Simulation summary

polar orthorhombic (Pca21) HfO2 with Al on 6.25% of the cation sites and compensating vacancies on 1.56% of the O sites, (111) film, equibiaxial strain +1%, one SQS realization (Hf30Al2O63), lowest unconstrained path found for polarization switching in 32 f.u. / DFT (PBEsol) (remark: not checked against measurements) / activation barrier for ferroelectric switching 42.0 meV per formula unit
CN adsorbed on the Si-terminated TaSi2(10-12) surface / optB88-vdW//rev-vdW-DF2 (remark: the same calculation in rev-vdW-DF2 missed its lab check; the surface itself rearranges) / formation energy referenced to gas-phase CH4, NH3 and H2 1.76 eV
Al_4 supported on non-terminated Si(100) with a p(2×2) buckled-dimer structure, unreacted adsorbed state / r2SCAN+rVV10 (remark: this method missed its lab check; the flat form isn't level) / energy of the heaped or upright form less the flat-lying form 1.61 eV
amorphous tin zinc oxide (Sn:Zn = 1:2 in atomic ratio) with interstitial hydrogen, +1 charge state, Zn–OH–Sn hydroxyl, d(Zn–O) = 1.94 Å, d(Sn–O) = 2.12 Å, d(H···O) = 2.01 Å to the next O / DFT (r2SCAN) (remark: a learned potential made the glass; this method's wavenumbers just missed their lab check) / O-H stretching frequency in the harmonic approximation 3487 cm-1 / R_O-H 0.978 Å / net Bader charge of H 0.60 e
gas-phase ion-pair formation e⁻ + GaMe2(NMe2) → GaMe(NMe2)⁺ + CH3⁻ + e⁻ / B2GP-PLYP-D3(BJ)//ωB97X-D3(BJ) (remark: not checked against measurements) / Eth (thermochemical, 0 K) 9.32 eV
CH3O on Si-terminated HfSi(210) (b < c < a setting) / RPBE//rev-vdW-DF2 (remark: the same calculation in rev-vdW-DF2 missed its lab check) / formation energy referenced to gas-phase CH4, H2O and H2 0.15 eV
TiN(100), N/Ti-terminated: CCHCHC* → 2 CHC* / RPBE//rev-vdW-DF2 (remark: a much lower path may exist) / ETS − EIS, with the adsorbed reactant as initial state 1.45 eV
the third transition state in the aqueous cleavage of the In-O bond of In(OH)2(H2O)-OGa(OH)2(H2O) (a cluster model of an oxide of In, Ga, Zn or Sn, such as IGZO or ITO) by H3PO4, 3 further explicit waters, etchant at 1 mol/L, a path on which the metal first binds the new group; at this point: In-O breaks / B3LYP-D4/C-PCM / In–O_LG distance (LG: leaving group) 3.478 Å / magnitude of the imaginary vibrational frequency 57 cm-1
substrate-free ZrO2 film with a thickness of 6 cation layers, cut parallel to the (001) plane of the polar Pca21 crystal, c is the polar axis, 1 O per 27 Å² exchanged for F on each surface (2 F per O), faces assigned from the as-cleaved polarization / HSE06 on r2SCAN+rVV10 geometries (remark: not checked against measurements) / parent-crystal ΔE vs. bulk monoclinic (P21/c) 62.7 meV per cation
breakdown of IrCl(CO) already adsorbed on iridium (111) into IrCl* and CO* / harmonic transition-state theory on optB88-vdW//rev-vdW-DF2 (remark: the same calculation in rev-vdW-DF2 missed its lab check on barriers) / log10 of the forward rate coefficient in s⁻¹ at 200 °C 9.4 / log10 of the forward rate coefficient in s⁻¹ at 300 °C 10.1 / log10 of the forward rate coefficient in s⁻¹ at 400 °C 10.6 / log10 of the backward rate constant in site⁻¹ s⁻¹ at 300 °C and unit coverages 6.8
non-crystalline InGaZnO4, O atom (bonded to 3 In; 3.29 Å from the defect) at an O vacancy holding one H (charge -1; as H on metal; the missing O was bonded to 3 In and 1 Zn; nearest metals Zn at 1.6 Å, In at 2.0 Å, In at 2.3 Å, In at 2.5 Å and Ga at 3.6 Å) / LAK on r2SCAN geometries (remark: such values missed their lab check; a learned potential made the glass; metals trap two of the electrons, and in HSE06 such forms are almost never as stable as charge +1) / ¹⁷O quadrupole coupling constant (C_Q) 4.25 MHz
the gas-phase reaction Cr(PF3)3 → Cr(PF3)2 + PF3 / CCSD(T)//PBE0-D3(BJ) (remark: a ground state's spin is unsure; a large T1 diagnostic) / bond strength as the dissociation enthalpy at T = 298 K 108.5 kJ/mol